Simulation summary

Calculations on a free-standing (101)-oriented anatase TiO2 film (I41/amd, 6 cation layers thick) (2 × 1 lateral supercell, no passivation, Ba_Ti ×1 and V_O ×1 per 39 Å² cell, dopants in the outermost cation plane) with r2SCAN+rVV10 (remark: not checked against measurements) yield a solution energy (taking up rock-salt BaO and giving off rutile TiO2) of -0.804 eV per Ba and a change on doping in the vacuum-level step (face near the dopants minus far face) of -2.50 eV.